{"compound": "α-cristobalite SiO2(101) with 4.9 single silanols per nm²", "system": "P atom (in a molecule with no bond to the surface; bonded to 3 O and C) of intact adsorbed BuPO3H2, coverage 0.61 per nm²", "method": "r2SCAN ΔSCF on r2SCAN+rVV10 geometries", "remark": "not checked against measurements", "core-level P 2p3/2 binding-energy shift (relative to P bonded to 3 O and C in gaseous BuPO3H2) [eV]": -0.01, "initial-state part of the P 2p3/2 shift (relative to P bonded to 3 O and C in gaseous BuPO3H2) [eV]": 0.78, "final-state (screening) part of the P 2p3/2 shift (relative to P bonded to 3 O and C in gaseous BuPO3H2) [eV]": -0.79}